[r²SCAN] bismuth scandate (BiScO3) (R-3): electron mass (in the ab plane) = 2.3 m_e, electron mass (along c) = 0.39 m_e
[r²SCAN] Mn3B4 (Immm): shear modulus = 183 GPa, Young's modulus = 439 GPa, Poisson ratio = 0.20, density = 6.07 g/cm³, hydrostatic bulk modulus = 240 GPa, universal anisotropy index = 0.13; vs experiment: density 6.12 g/cm³
[HSE] C8H11ClCuN2O3S (P-1): theoretical band gap = 3.71 eV
[r2SCAN+U] SrMn(AsO4)2 (C2/m): quadrupole coupling size (Mn) = 26.0 MHz, highest NQR line (Mn) = 7.70 MHz, field gradient Vzz (As) = -7.34 ×10²¹ V/m², field gradient's asymmetry (As) = 0.05, quadrupole coupling size (As) = 55.2 MHz, highest NQR line (As) = 27.6 MHz